When the reaction ZnF2* → ZnF* + F* on Ir(111) is calculated with RPBE//rev-vdW-DF2 (remark: this method puts whole depositions too far uphill), the reaction energy (each species adsorbed separately) is 0.01 eV.

We ran DLPNO-CCSD(T)/CBS//B3LYP-D4 plus ωB97M-V/SMD solvation on aqueous-phase hydrolytic cleavage of the Si–Cl bond of SiCl2(OH)-Cl with H3O⁺ as the acid (with 3 extra explicit water molecules and 1 M etchant, via an associative route) (remark: this method missed its lab check; probably too high, as the hydronium must stay beside the bond) and found that its Gibbs energy of the reactant complex relative to the separated reactants (25 °C) is 37.0 kJ/mol, its Gibbs energy of the first transition state relative to the separated reactants (Si-O forms, 25 °C) is 78.6 kJ/mol, its Gibbs energy of the first intermediate relative to the separated reactants (adduct, 25 °C) is 72.4 kJ/mol, its Gibbs energy of the second intermediate relative to the separated reactants (adduct, 25 °C) is 70.1 kJ/mol, its Gibbs energy of the third transition state relative to the separated reactants (Si-Cl breaks, 25 °C) is 76.1 kJ/mol and its Gibbs energy of the product complex relative to the separated reactants (25 °C) is 34.0 kJ/mol.

We ran DFT-r2SCAN on a Zn atom (neighbours O at 1.90, 1.92 and 1.96 Å; nearest metal In at 2.86 Å; 3.41 Å from the defect) at an O vacancy holding one H (charge 0; as H on metal; the missing O was bonded to 4 Zn; nearest metals Zn at 1.7 Å, Zn at 1.8 Å, Zn at 2.3 Å, Zn at 3.2 Å and Zn at 3.4 Å) in amorphous In-Zn oxide (In:Zn = 1:2) (remark: not checked against measurements; a learned potential made the glass; the isotropic part lacks core polarization; this form is never the stable one in HSE06) and found that its isotropic ⁶⁷Zn hyperfine coupling is -22.7 MHz, its principal ⁶⁷Zn hyperfine value (smallest in size) is -20.6 MHz, its principal ⁶⁷Zn hyperfine value (middle in size) is -20.7 MHz and its principal ⁶⁷Zn hyperfine value (largest in size) is -26.7 MHz.

We ran r2SCAN-D4//ωB97X-D3(BJ) on the gas-phase dissociation Ta(NtBu)(NEt2)2 → Ta(NtBu)(NEt2) + NEt2 (remark: not checked against measurements) and found that its bond dissociation energy at 0 K is 3.92 eV.

When an O atom (bonded to 4 Zn; 3.29 Å from the defect) at an O vacancy (charge +2; the missing O was bonded to 4 Zn; nearest metals Zn at 2.4 Å, Zn at 2.5 Å, Zn at 2.5 Å, Zn at 2.6 Å and Zn at 2.8 Å) in a-In-Zn-O (cation ratio In:Zn = 1:3) is calculated with HSE06 on r2SCAN geometries (remark: such values missed their lab check; a learned potential made the glass; the sign means little, as η is near 1), the quadrupole coupling C_Q of ¹⁷O is 2.14 MHz.

We ran r2SCAN+rVV10 on O-deficient, Sr-doped monoclinic ZrO2 (P21/c), 6.25% of cation sites holding Sr and 3.12% of O sites empty for charge neutrality (0 GPa, Zr30Sr2O62 quasirandom supercell, single configuration) and found that its mean Bader charge of Sr is 1.59 e, its mean Bader charge of Zr is 2.67 e and its mean Bader charge of O is -1.34 e.

We ran DFT-r2SCAN on an O vacancy in amorphous Ga-Zn oxide (Ga:Zn = 1:5) (150-atom sample no. 6) (remark: a learned potential made the glass; not checked against measurements) and found that its mean energy over all O sites, relative to the most stable form found (charge +2, each only locally relaxed) is 1.33 eV and its standard deviation of the energy over all O sites (charge +2, each only locally relaxed) is 0.62 eV.

When the reaction Hf* + SiF4(g) → [1 Si in Hf's place]* + HfF4(g) at a top Hf atom (originally bonded to 5 O) on bare amorphous HfO2 (1.19 nm² cell) is calculated with r2SCAN+rVV10 (remark: not checked against measurements; one patch of a glass that a learned potential made), the reaction energy of the conversion is 1.34 eV.

When chlorine at the coincidence-lattice interface between Mo(110) and the Si-terminated (111) face of cubic 3C-SiC (one impurity atom per 0.84 nm², near-coincidence match of 6:5 surface cells, in-plane rotation 19.5°, misfit accommodated by straining SiC 2.3% and 0.2%) is calculated with DFT-r2SCAN (remark: this method missed its lab check; an idealized interface, with no sites tried inside the SiC; includes a transfer of charge that parted faces wouldn't have), the Rice-Wang change in the work of separation per solute atom (negative if embrittling) (solute on the SiC fracture surface) is -3.98 eV and the change in the work of separation per area (solute on the SiC fracture surface) is -0.76 J/m².

We ran RPBE on Si solute at the Σ13(320)[001] symmetric tilt grain boundary of fcc Cu (solute coverage 1.45 atoms/nm²) (remark: the same calculation in r2SCAN missed its lab check) and found that its segregation energy from its most stable site in bulk Cu (negative if bound) (most stable site) is -0.31 eV.

We ran HSE06 on r2SCAN geometries on an O atom (neighbours Zn at 2.00 Å (which has 5 O), Zn at 2.05 Å (4 O), In at 2.10 Å (5 O), In at 2.12 Å (5 O); H at 2.23 Å; 2.23 Å from the defect) at interstitial H (charge -1; as H on metal; nearest metals Ga at 1.6 Å, Zn at 1.9 Å, Zn at 2.3 Å, In at 3.0 Å and Zn at 3.2 Å) in amorphous oxide with a metal composition of In:Ga:Zn = 1:1:2 (remark: such values missed their lab check; a learned potential made the glass; usually not the lowest form at this charge; includes a lasting rearrangement of the glass) and found that its quadrupole coupling C_Q of ¹⁷O is 3.33 MHz and its field-gradient asymmetry η is 0.25.

When H2 on unpassivated C54-TiSi2(001) (undissociated, 0.64 molecules/nm²) is calculated with r2SCAN+rVV10 (remark: the thin slab distorts; the surface is metastable, as it has a lower form), the deformation energy of the surface is 0.01 eV, the deformation energy of the adsorbate is 0.03 eV, the interaction energy of the deformed adsorbate and surface is -0.47 eV, the nonlocal dispersion term of the adsorption energy is -0.06 eV, the zero-point energy change on adsorption is 0.12 eV and the highest harmonic wavenumber of the adsorbate is 3614 cm-1.

We ran rev-vdW-DF2 on the band of the Al-N stretch of NH3 bonded to Al (mixed with the motion of the slab's own bonds; wag of NH2 bonded to Al; 4 modes per cell) on AlN(0001) with NH3 on one quarter of the topmost Al atoms and NH2 on all the others (lateral cell size 1.0 nm²) (remark: the slab has an unscreened polarization field) and found that its mean length of the stretching bonds is 1.943 Å.

When heavily silicon-doped GaN (P63mc, 2.78% of the gallium replaced, 1.2×10²¹ dopant atoms/cm³) (periodically repeated neutral dopants, lattice constants fixed at the undoped r2SCAN values) is calculated with DFT-r2SCAN (remark: not checked against measurements), the change from spin-orbit coupling in the Fermi level's depth in the band (undoped host with as many electrons in rigid bands) is 0.000 eV.

When phosphorus replacing one tantalum atom 0.9 Å below the nitrogen-terminated (10-11) face of ε-phase TaN (structural relaxation displaces phosphorus from the site) is calculated with BEEF-vdW on rescaled rev-vdW-DF2 geometries (remark: the same calculation in rev-vdW-DF2 missed its lab check on pure metals; metastable, as a structure with a displaced host atom lies lower), the substitution energy (P taken from gaseous PH3 minus 3/2 H2, Ta returned to solid Ta) is 1.82 eV and the segregation energy (from the like site 3.3 Å deep, negative if this site is favored) is -2.08 eV.

We ran harmonic transition-state theory on rev-vdW-DF2 on dissociation of adsorbed AlH(CH3)Cl into AlH(CH3)* and Cl* on Al-terminated Al3Ti(110) (remark: this method missed its lab check on barriers) and found that its log10 of the forward rate constant in s⁻¹ (200 °C) is 10.6, its log10 of the forward rate constant in s⁻¹ (300 °C) is 11.0, its log10 of the forward rate constant in s⁻¹ (400 °C) is 11.3, its log10 of the backward rate constant in s⁻¹ (300 °C, per site at unit coverages) is 12.5 and its log10 of the reaction probability per collision from the gas (300 °C) is 0.0.